First-principles data

crystal, case, method, remark, (+1/0) charge transition level above the VBM of amorphous InGaZn₄O₇ [eV]
defect complex of an oxygen vacancy and an added sulfur atom near the a-Al₂O₃/a-InGaZn₄O₇ heterointerface, "depth in a-Al₂O₃ = 0.1 Å, relative to interface 1", TASK, one site in one model; one charge is only metastable; the glass itself may hold the carrier; includes a wider rearrangement of the stack; the same calculation in HSE06 missed its lab check, -0.44
a-HfO₂/a-InGaZn₄O₇ interface with a nearby oxygen vacancy, "distance to interface 2 = 5.1 Å, in a-InGaZn₄O₇, nearest neighbors 2 × Ga, 2 × Zn", TASK, one site in one model; a metastable level in HSE06; the glass itself may hold the carrier; the defect moves or rebonds away from this site; the same calculation in HSE06 missed its lab check, 0.82